Calculated properties

The reaction C(CH3)3* → H* + CH2C(CH3)2(g) (β-hydride elimination; the group's β H atom goes to the Ga atom that bore the alkyl) at two bonded surface atoms (Ga-C(CH3)3 and bare As) on otherwise clean (110)-oriented GaAs surface (1.35 nm² cell) was studied in r2SCAN+rVV10 (remark: not checked against measurements; a higher saddle may lie on the way; a lower path may exist; the saddle covers only a later part of the step; the saddle covers only part of the step; the surface rearranged as it relaxed), where its reverse activation energy from the adsorbed products equals 0.46 eV.
The reaction SiHCl3(g) → SiHCl2* + Cl* (dissociative adsorption; SiHCl2 goes to the Ge atom and Cl to the B atom) at the two atoms of one dimer (bare Ge and bare B) on otherwise H-terminated Ge(001)-(2×1) (2.56 nm² cell) was studied in RPBE//r2SCAN+rVV10 (remark: r2SCAN+rVV10 missed its lab check on barriers; its electronic state is in doubt), where its backward reaction barrier equals 1.36 eV.
Within r2SCAN+rVV10, the etch step (*Si)Ge(OH)3 + H2O(g) + H2O(g) → *SiH + Ge(OH)4(g) + H2O(g) (H2O breaking the last Ge-Si back bond, with a second H2O as the proton's relay; once the site has reacted with 2 H2O) on Si0.5Ge0.5(100)(2×1) with two H per dimer (one on each atom) (at the Ge that starts bonded to O at 1.78, O at 1.79, O at 1.80 and Si at 2.40 Å, whose 2.40 Å bond breaks, 1.22 nm² cell) (remark: this method missed its lab check on barriers; may include the relief of strain in an etched pit; one random arrangement of the alloy; the relay never takes the proton) is found to have a reverse activation energy relative to the adsorbed products of 1.95 eV.
Within HSE06-D3(BJ)//r2SCAN+rVV10, the reaction AlCl3(g) → AlCl2* + Cl* (dissociative adsorption) at two bonded surface atoms (bare Si and bare Si) on otherwise H-terminated Si(110) (1.25 nm² cell) (remark: r2SCAN+rVV10 missed its lab check on barriers; a higher saddle may lie on the way; the saddle covers only a later part of the step; the saddle covers only part of the step) is found to have a backward reaction barrier of 0.03 eV.
The etch step (*O)3SiF + HCl(g) + NH3(g) → (*O)2SiClF + *OH + NH3(g) (HCl breaking the Si-O back bond, with NH3 as the proton's relay) on amorphous SiO2 with 4.1 OH per nm² (at the Si that starts bonded to F at 1.58, O at 1.60, O at 1.61 and O at 1.63 Å, whose 1.63 Å bond breaks, 1.45 nm² cell) was studied in RPBE//r2SCAN+rVV10 (remark: r2SCAN+rVV10 missed its lab check on barriers; a higher saddle may lie on the way; one patch of a glass that a learned potential made; one site of one small amorphous model; the reference surface relaxed to a lower form; the saddle covers only a later part of the step; the saddle covers only part of the step; the surface is metastable, as it has a lower form), where its reverse activation energy relative to the adsorbed products equals 1.81 eV.
Within RPBE//r2SCAN+rVV10, the reaction F* + SiMe3* → SiMe3F (ligand's removal by a reducing agent's fragment; following SiMe3F → SiMe3* + F*; the grafted Si is bonded to one Ir of the surface) on bare Ir(111) (1.02 nm² cell) (remark: not checked against measurements; other bonds change too) is found to have a reverse activation energy from the adsorbed products of 0.99 eV.
The etch step (*Ge)GeH3 + *Ge-H → *Ge + *Ge + GeH4(g) (GeH4 leaving, with a neighbour's H; once the site has reacted with 2 H2) on (100) germanium with a 2×1 dimer reconstruction and every dimer atom singly H-terminated (1.28 nm² cell) was studied in HSE06-D3(BJ)//r2SCAN+rVV10 (remark: r2SCAN+rVV10 missed its lab check on barriers; may include the relief of strain in an etched pit), where its reverse activation energy relative to the adsorbed products equals 0.35 eV.
The etch step *ZrBr + HBr(g) → *ZrBr-Br + H (on 1 O), where Br is shared with Zr (HBr splitting its H-Br bond; once the site has reacted with 1 HBr) on clean monoclinic ZrO2(-111) surface (1.33 nm² cell) was studied in ωB97M-V//r2SCAN+rVV10 (remark: not checked against measurements; a barrierless path may exist; a higher saddle may lie on the way; other bonds change too; the product isn't quite the equation's; the saddle covers only a later part of the step; the saddle covers only part of the step), where its backward reaction barrier equals 0.78 eV.
Within RPBE//r2SCAN+rVV10, the reaction Hf(NMe2)4 → Hf(NMe2)3* + NMe2* (dissociative adsorption) on clean Pt(111) (1.07 nm² cell) (remark: r2SCAN+rVV10 missed its lab check on barriers; a higher saddle may lie on the way; crowded by its periodic images; its electronic state is in doubt; the saddle covers only a later part of the step; the saddle covers only part of the step) is found to have a backward reaction barrier of 0.08 eV.
a threefold-coordinated Ge atom with one dangling bond and three Ge neighbours, near the interface between Al2O3 and Ge(001) (0.7 Å into the Ge from interface 1, the upper (001) face of Ge against Al2O3, total charge 0, reaction: among the atoms of Ge• + HCl, a step that breaks Ge-Ge, O-H and O-Al and forms Ge-H and Ge-Cl) was studied in DFT-HSE06 (remark: one path at one site in one model; a more direct path may be much lower; not checked against measurements), where its activation energy for the reverse reaction, Ea,r equals 0.56 eV.
Within DFT-r2SCAN, vacant O site near the boundary between non-crystalline La2O3 and non-crystalline SiO2 (0.3 Å into the amorphous SiO2 from interface 1, total charge 0, reaction: the O vacancy + H2 → 2 H on its cations) (remark: one path at one site in one model; the H2 is bound to the site; not checked against measurements) is found to have an activation energy for the reverse reaction, Ea,r of 0.93 eV.
The reaction O-Hf(NMe2)3* + H2O → O-Hf(NMe2)2(OH)* + HNMe2 (co-reactant's ligand exchange; following O-H* + Hf(NMe2)4 → O-Hf(NMe2)3* + HNMe2; the grafted Hf is bonded to one O and one OH of the surface) on amorphous InGaZnO4 with 6.9 OH per nm² (1.16 nm² cell) was studied in RPBE//r2SCAN+rVV10 (remark: r2SCAN+rVV10 missed its lab check on barriers; a barrierless path may exist; a higher saddle may lie on the way; one patch of a glass that a learned potential made; other bonds change too; the saddle covers only a later part of the step; the saddle covers only part of the step), where its reverse activation energy from the adsorbed products equals 0.77 eV.
a Ge dangling bond (backed by two Ge and one O) near the interface of HfO2 on Ge(001) (0.4 Å into the Ge from interface 2, the lower (001) face of Ge against HfO2, total charge 0, reaction: Ge-H + H2O → Ge-OH + H2) was studied in DFT-HSE06 (remark: one path at one site in one model; an end point may not be fully relaxed; may include a change elsewhere in the stack; the climb out of an intermediate well exceeds this barrier; more than one step, with one saddle converged; not checked against measurements), where its activation energy for the reverse reaction, Ea,r equals 0.40 eV.
Within r2SCAN+rVV10, a near-interface Si dangling bond with three C neighbours in SiO2 on the polar 4H-SiC surfaces (0.8 Å into the 4H-SiC from interface 1, the Si face, (0001), of 4H-SiC against SiO2, total charge 0, reaction: Si• + H2S → Si-SH + H) (remark: one path at one site in one model; the end is hardly a minimum; more than one step, with one saddle converged; not checked against measurements) is found to have an activation energy for the reverse reaction, Ea,r of 0.03 eV.
Within rev-vdW-DF2//r2SCAN+rVV10, the ligand transfer Cl* + Ga(CH3)3 → CH3* + GaCl(CH3)2, which hands CH3 to a top Hf atom (originally bonded to 4 O and 3 Cl) on chlorinated monoclinic HfO2(-111), with 9.2 Cl per nm² (1.31 nm² cell) (remark: r2SCAN+rVV10 missed its lab check on barriers; a far lower form of the product probably exists; a lower path may exist; includes the strain of a crowded layer; the saddle may be that of another motion) is found to have a reverse activation energy from the adsorbed products of 1.06 eV.
a Ga dangling bond (backed by three N) near the interface of SiO2 on the polar faces of GaN (0.7 Å into the GaN from interface 1, the Ga face, (0001), of GaN against SiO2, total charge 0, reaction: among the atoms of Ga-H + H′2, a step that breaks Ga-O, Ga-H and H-H and forms Ga-H and H-H) was studied in RPBE (remark: one path at one site in one model; a more direct path may be much lower; the products have a lower arrangement; not checked against measurements), where its activation energy for the reverse reaction, Ea,r equals 0.21 eV.
vacant O site near the boundary between non-crystalline Hf0.5Zr0.5O2 and non-crystalline SiO2 (1.2 Å into the amorphous Hf0.5Zr0.5O2 from interface 1, total charge 0, reaction: the O vacancy + H2 → 2 H on its cations) was studied in RPBE (remark: one path at one site in one model; the H2 is bound to the site; not checked against measurements), where its activation energy for the reverse reaction, Ea,r equals 1.74 eV.
a regular Hf-O bond near the interface of HfO2/nitrided SiO2 on Si(001) (1.1 Å into the amorphous SiO2 from interface 2, the first interface of SiO2 with HfO2, total charge 0, reaction: Hf-O + HF → Hf-F + H-O) was studied in r2SCAN+rVV10 (remark: one path at one site in one model; may include a change elsewhere in the stack; the end is hardly a minimum; not checked against measurements), where its activation energy for the reverse reaction, Ea,r equals 0.00 eV and its energy of reaction (final minus initial state) equals 1.67 eV.
an O vacancy near the interface of amorphous La2O3 on amorphous HfO2 (0.5 Å into the amorphous La2O3 from interface 1, total charge 0, reaction: the O vacancy + H2 → 2 H on its cations) was studied in RPBE (remark: one path at one site in one model; the H2 is bound to the site; a doubtful saddle; no saddle lies above both ends; not checked against measurements), where its activation energy for the reverse reaction, Ea,r equals 2.25 eV.
Within ωB97M-V//r2SCAN+rVV10, the etch step *TiF2 + *O + HF(g) + H2O(g) → *TiF2-F + *O-H + H2O(g), where F is shared with Ti (HF splitting its H-F bond over TiF2 and O, with H2O as the proton's relay) on fluorinated anatase TiO2(101), with 5.2 terminal F and 5.2 bridging F per nm² (1.16 nm² cell) (remark: not checked against measurements; a higher saddle may lie on the way; the product is barely a minimum; the saddle covers only a later part of the step; the saddle covers only part of the step) is found to have a reverse activation energy from the adsorbed products of 0.03 eV.
The etch step (*N)2(*NH)Hf(NH2) + HF(g) → (*N)2(*NH)HfF + NH3(g) (HF replacing NH2; Hf in place of the reacting Si atom; the site also has a dative bond to *NH) on β-Si3N4(0001) with 6.0 NH2 and 6.0 NH per nm² (1.50 nm² cell) was studied in rev-vdW-DF2//r2SCAN+rVV10 (remark: r2SCAN+rVV10 missed its lab check on barriers; a higher saddle may lie on the way; the saddle covers only a later part of the step; the saddle covers only part of the step; the saddle may be that of another motion), where its reverse activation energy relative to the adsorbed products equals 0.21 eV.
The reaction O-ZnEt* + H2O → O-Zn(OH)* + C2H6 (co-reactant's ligand exchange; following O-H* + ZnEt2 → O-ZnEt* + C2H6; the grafted Zn is bonded to one O and one OH of the surface) on hydroxylated rutile SnO2(110) with terminal OH at 4.7 nm⁻² and bridging OH at 4.7 nm⁻² (1.29 nm² cell) was studied in rev-vdW-DF2//r2SCAN+rVV10 (remark: r2SCAN+rVV10 missed its lab check on barriers; a lower path may exist; other bonds change too; sensitive to the slab's thickness), where its reverse activation energy from the adsorbed products equals 1.49 eV.
Within RPBE, an As dangling bond (backed by two Ga and one As) near the interface of Al2O3 on As-terminated GaAs(001) (1.2 Å into the GaAs from interface 1, the upper As-terminated (001) face of GaAs against Al2O3, total charge 0, reaction: As-H → bare As + H in a nearby bond) (remark: one path at one site in one model; the products have a lower arrangement; not checked against measurements) is found to have an activation energy for the reverse reaction, Ea,r of 0.67 eV and an energy of reaction (final minus initial state) of 0.30 eV.
The reaction SiCl4 → SiCl3* + Cl* (dissociative adsorption) on bare Co(0001) (0.84 nm² cell) was studied in r2SCAN+rVV10 (remark: this method missed its lab check on barriers; other bonds change too), where its backward reaction barrier equals 2.16 eV.
Within r2SCAN+rVV10, the etch step *Al + *OH + HCl(g) + H2O(g) → *Al-Cl + H2O(g) + H2O(g) (HCl turning OH into H2O, with H2O as the proton's relay) on AlN(10-10), with one OH on each top Al and one H on each top N (0.93 nm² cell) (remark: not checked against measurements; a higher saddle may lie on the way; the saddle covers only a later part of the step; the saddle covers only part of the step; the surface is metastable, as it has a lower form) is found to have a reverse activation barrier measured from an intermediate state of 0.65 eV.
Within rev-vdW-DF2//r2SCAN+rVV10, the reaction S-H* + SiMe3(NMe2) → S-SiMe3* + HNMe2 (first ligand exchange) on zinc-blende ZnS(110), with one H2S for each top Zn, a third of them split into SH and H (1.22 nm² cell) (remark: r2SCAN+rVV10 missed its lab check on barriers; a barrierless path may exist; a higher saddle may lie on the way; a lower path may exist; the reference surface relaxed to a lower form; the saddle covers only a later part of the step; the saddle covers only part of the step) is found to have a reverse activation energy from the adsorbed products of 0.96 eV.
a Ge dangling bond (backed by two Ge and one Si) near the interface of SiO2 on relaxed Si0.25Ge0.75(001) (0.5 Å into the Si0.25Ge0.75 from interface 2, total charge -1, reaction: Ge-H + H in a bond of the channel → bare Ge + H2) was studied in DFT-HSE06 (remark: one path at one site in one model; the bonds that change differ from those named; the products have a lower arrangement; this method missed its lab check), where its activation energy for the reverse reaction, Ea,r equals 0.38 eV and its energy of reaction (final minus initial state) equals 0.75 eV.
Within RPBE, a Si dangling bond (backed by three Si, a centre of the Pb family) near the interface of SiO2 on Si(001) (model 3) (0.9 Å into the Si from interface 1, total charge 0, reaction: Si-H + HF → Si-F + H2) (remark: one path at one site in one model; the products have a lower arrangement; not checked against measurements) is found to have an activation energy for the reverse reaction, Ea,r of 1.75 eV and an energy of reaction (final minus initial state) of -0.34 eV.